{"compound": "amorphous HfO2 with 6.7×10¹⁴ OH/cm²", "system": "full inhibitor layer of pyridine (bound by pyridine → pyridine*), 1.19 nm² cell, 1.7 molecules per nm²", "method": "transition-state theory on rev-vdW-DF2//r²SCAN+rVV10", "remark": "r2SCAN+rVV10 missed its lab check on layers' densities and losses; one more molecule would fit; one patch of a glass that a learned potential made; this layer may not form", "common logarithm of k_des in s⁻¹ for the molecularly adsorbed species leaving intact at 150 °C": 9.6, "common logarithm of k_des in s⁻¹ for the molecularly adsorbed species leaving intact at 250 °C": 11.0, "common logarithm of k_des in s⁻¹ for the molecularly adsorbed species leaving intact at 350 °C": 12.0, "common logarithm of k_des in s⁻¹ for the molecularly adsorbed species leaving intact at 450 °C": 12.6}
{"compound": "W(110) (clean surface)", "system": "F atom (in F3Si; bonded to Si) of reacted SiF4 (split into F3Si (on W) and F (on W)), coverage 0.88 per nm²", "method": "PBEsol ΔSCF on r²SCAN+rVV10 geometries", "remark": "its lab check passed, but had no case like this; other products may be lower", "F 1s binding energy (referenced to the Fermi level, calibrated to one measured line) [eV]": 685.83}
{"compound": "α-cristobalite SiO2(101) surface with 4.9 single silanol groups per nm²", "system": "Cl atom (in Cl3GeH2HfO3; bonded to Hf; accepting an H bond from O; one of 3 alike) of the adsorbed product of the step Ge-O-H* + HfCl4 → Ge-O-HfCl3* + HCl (earlier: GeCl4 binds at O-H and loses Cl as HCl, then H2O replaces the grafted group's Cl with OH, releasing HCl (three times)), coverage 0.61 per nm²", "method": "PBEsol ΔSCF on r²SCAN+rVV10 geometries", "remark": "its lab check passed, but had no case like this; the product may have lower forms", "Cl 2p3/2 BE (vs. E_vac of the adsorbate-free surface, one-point calibration to experiment) [eV]": 204.57}
{"compound": "Si-N cleavage reaction in silicon nitride wet etching by aqueous OH⁻ (model cluster Si(NH2)2(OH)-NHSiH3)", "system": "3 further explicit waters, etchant at 1 mol/L, associative path", "method": "PBE0-D3(BJ)/SMD//B3LYP-D4", "remark": "this method missed its lab check", "relative Gibbs energy of the pre-reactive complex (25 °C, separated reactants as zero) [kJ/mol]": -6.8, "relative Gibbs energy of TS1 (Si-O formation, 25 °C, separated reactants taken as zero) [kJ/mol]": 55.7, "G_rel of the 1st intermediate (adduct, T = 25 °C, referenced to separated reactants) [kJ/mol]": 24.3, "TS2 free energy referenced to the free reactants (H-transfer step, T = 25 °C) [kJ/mol]": 54.2, "ΔG(IM2) relative to isolated reactants (adduct, T = 25 °C) [kJ/mol]": 56.9, "ΔG(separated reactants → product complex) at 25 °C [kJ/mol]": -24.4}
{"compound": "bare TiN(100)", "system": "reaction [C4H9S]* + Zr(NMe2)4 → NMe2* + [C4H9S]Zr(NMe2)3 (Zr(NMe2)4 = tetrakis(dimethylamido)zirconium) at a full inhibitor layer of butanethiol (bound by BuSH → C4H9S* + ½ H2; 5.6 per nm²), 1.78 nm² cell", "method": "optB88-vdW//r²SCAN+rVV10", "remark": "not checked against measurements; from a constrained structure, not a true saddle; the reference layer relaxed to a lower form", "E_TS − E(separated reactants) [eV]": 5.81, "activation barrier relative to the adsorbed state [eV]": 6.56}
{"compound": "amorphous phase of InGaZnO4 (270 K/ps quench)", "system": "Ga atom (bonded to 4 O; 3.11 Å from the defect) at an O vacancy holding one H (charge -1; as H on metal; the missing O was bonded to 2 In, 1 Ga and 1 Zn; nearest metals Zn at 1.8 Å, In at 1.8 Å, Ga at 1.9 Å, In at 2.7 Å and Ga at 3.3 Å)", "method": "r2SCAN meta-GGA", "remark": "not checked against measurements; a learned potential made the glass; it may ionize in a larger cell; metals trap two of the electrons, and in HSE06 such forms are almost never as stable as charge +1; includes a lasting rearrangement of the glass; without the cell's charged background, about 0.2 eV higher per unit of positive charge; with the core hole its sign may differ", "initial-state Ga 1s binding energy relative to the average for gallium in the defect-free film [eV]": 0.10, "initial-state Ga 1s core-level binding energy shift relative to the same atom in the defect-free structure [eV]": 0.08}
{"compound": "amorphous Al2O3 with 7.2 OH per nm²", "system": "reaction [C4H4N]* + MoO2Cl2 → Cl* + [C4H4N]MoO2Cl at a full inhibitor layer of pyrrole (bound by pyrrole + OH* → C4H4N* + H2O; 2.7 per nm²), 1.11 nm² cell", "method": "HSE06-D3(BJ)//r²SCAN+rVV10", "remark": "not checked against measurements; one patch of a glass that a learned potential made; the slab has a lower form", "E_TS − E(separated reactants) [eV]": 0.21, "activation barrier relative to the adsorbed state [eV]": 1.25, "net reaction energy with reactants and products at infinite separation [eV]": 0.34}
{"compound": "Ru_Al defect in the topmost plane of the Al-terminated (110) surface of Al3Ti", "method": "rev-vdW-DF2", "h_Ru above the clean-surface top atomic plane [Å]": -0.18, "Ru offset from the lattice site [Å]": 0.18, "minimum Ru–Al interatomic distance [Å]": 2.47, "minimum Ru–Ti interatomic distance [Å]": 2.65, "Ru Bader charge [e]": -2.12, "max. host atom displacement [Å]": 0.12}